First-principles data

| crystal | space group | case | method | relative change in the (001) interplanar spacing [%] |
|---|---|---|---|---|
| tetragonal Ti3Ir2Pt | P4/mmm, no. 123 | (001) plane strained biaxially by -1.2% | DFT-r2SCAN | 0.995 |
| tetragonal Zn2GaPN4 | I-4, no. 82 | (001) plane strained biaxially by +2% | DFT-HSE06 | -2.288 |